additional B atom in a-Ti60Ni40, in one cell, at the highest saddle of the easiest endless path, with nearby atoms Ni 1.88, Ni 1.93, Ti 2.17, Ti 2.23, Ti 2.25, Ti 2.41 Å away, without zero-point energy
functional: PBEsol on rescaled r2SCAN geometries
remark: not checked against measurements; a most stable site has a host atom moved to another place, and a lower one may have been missed; the chain of hops may not join up in DFT; a learned potential made the glass
activation energy of diffusion: 2.17 eV

additional C atom in a-W36Si14N50, averaged over supercells, no ZPE correction
functional: RPBE on rescaled r2SCAN geometries
remark: not checked against measurements; a cell of the glass isn't fully settled; the settled glass's own saddles weren't calculated, which makes the barrier unsure; a most stable site has a host atom moved to another place, and a lower one may have been missed; the glass itself settled at a site, which makes this unsure; the glass itself settled at a saddle, which makes this unsure; leaves out a cell with no converged saddle; for H in metallic glasses such barriers are mostly above the measured ones; a learned potential made the glass
activation energy of diffusion: 3.20 eV

additional Ar atom in a-WSi2, in one cell, at the highest saddle of the easiest endless path, with nearby atoms W 2.59, Si 2.61, Si 2.62, Si 2.65, Si 2.70, W 3.21, W 3.32 Å away, without zero-point energy
functional: PBEsol on rescaled r2SCAN geometries
remark: not checked against measurements; a site's energy may be too low, if the glass itself settled; a most stable site has a host atom moved to another place, and a lower one may have been missed; for H in metallic glasses such barriers are mostly above the measured ones; a learned potential made the glass
activation energy of diffusion: 4.98 eV

additional F atom in a-TaC, in one cell, at the highest saddle of the easiest endless path, with nearby atoms Ta 2.13, Ta 2.16, C 2.27, Ta 2.27, C 2.32, Ta 2.34, Ta 2.67 Å away, without zero-point energy
functional: PBEsol on rescaled r2SCAN geometries
remark: not checked against measurements; a site's energy may be too low, if the glass itself settled; a most stable site has a host atom moved to another place, and a lower one may have been missed; for H in metallic glasses such barriers are mostly above the measured ones; a learned potential made the glass
activation energy of diffusion: 3.02 eV